Simulation summary

PBEsol+D3(BJ) predicts that La3AlO (space group Pm-3m) has a DOS near EF (about ±0.2 eV) of 0.567 states/eV per atom.

PBEsol predicts that SiGe4C (space group P3m1, #156) (+2.25% uniaxial strain along [1-100], other dimensions held) has a DOS near EF (about ±0.2 eV) of 0.090 states/eV per atom, an E(ε) − E(0) of 4.405 meV per atom and a uniaxial stress (+ tensile, − compressive) of 3.309 GPa.

PBEsol+SOC gives SnV3C2Ge2 (space group Pmm2, #25) a DOS near EF (about ±0.2 eV) of 0.827 states/eV per atom, a maximum site-projected spin moment of 1.027 μB and a largest orbital moment magnitude on any atom of 0.020 μB.

HSE06 gives V2CP MAX phase (space group P63/mmc, #194) a DOS near EF (about ±0.2 eV) of 0.285 states/eV per atom.

HSE06 predicts that Ta2Mo3N5 (space group P-6m2) has a DOS near EF (about ±0.2 eV) of 0.360 states/eV per atom.

vdW-DF-cx predicts that LaGaAl (space group P63/mmc, #194) has a DOS near EF (about ±0.2 eV) of 0.624 states/eV per atom.

HSE03 predicts that V2Pd5Pt (space group I4/mmm, #139) (remark: not the ground state) has a DOS near EF (about ±0.2 eV) of 0.504 states/eV per atom, a spin polarization near EF of 24.22 % and a maximum site-projected spin moment of 1.844 μB.

r2SCAN-L gives ZrTiPt (space group P4/nmm) a DOS near EF (about ±0.2 eV) of 0.634 states/eV per atom.

r2SCAN gives PdPt2Al3 (space group P4/mmm, #123) a DOS near EF (about ±0.2 eV) of 0.292 states/eV per atom, an isotropically averaged Drude plasma energy of 7.454 eV, an unscreened plasma energy in the basal plane of 7.826 eV, a Drude plasma energy ħω_p along the c axis of 6.650 eV, a direction-averaged ρλ of 9.201 10⁻¹⁶ Ω m² and a basal-plane ρλ of 8.511 10⁻¹⁶ Ω m².

r2SCAN+SOC gives NbTa2C2 (space group R-3m) a DOS near EF (about ±0.2 eV) of 0.296 states/eV per atom.

r2SCAN+rVV10 predicts that Co3Al2Ge (space group Cmmm, #65) (on the lattice of Co3Ga2Ge) has a DOS near EF (about ±0.2 eV) of 0.318 states/eV per atom, a spin polarization near EF of 39.75 % and a maximum site-projected spin moment of 0.692 μB.

r2SCAN+rVV10 gives TiW2C2 (space group Immm) a DOS near EF (about ±0.2 eV) of 0.391 states/eV per atom.

PBEsol predicts that LaCu (space group Cmcm, #63) has a DOS near EF (about ±0.2 eV) of 0.867 states/eV per atom, a Fermi velocity averaged over the Fermi surface of 2.907 10⁵ m/s, an isotropically averaged Drude plasma energy of 3.325 eV and a direction-averaged ρλ of 18.67 10⁻¹⁶ Ω m².

optB88-vdW predicts that HfRuTi2N2 (space group Pm) has a DOS near EF (about ±0.2 eV) of 0.541 states/eV per atom.

r2SCAN gives Mo2Zn (space group P-3m1, #164) (on the lattice of Mo2Al) a DOS near EF (about ±0.2 eV) of 0.331 states/eV per atom, a Fermi velocity averaged over the Fermi surface of 6.220 10⁵ m/s, an isotropically averaged Drude plasma energy of 5.114 eV, an unscreened plasma energy in the basal plane of 5.421 eV, a direction-averaged ρλ of 13.37 10⁻¹⁶ Ω m² and a basal-plane ρλ of 11.95 10⁻¹⁶ Ω m².

r2SCAN-L predicts that Mg3SnS4 (space group P4/mmm) (+5.4% shear strain between [100] and [001]) has a DOS near EF (about ±0.2 eV) of 0.020 states/eV per atom, an E(ε) − E(0) of 6.666 meV per atom and a shearing stress (τ) of 2.027 GPa.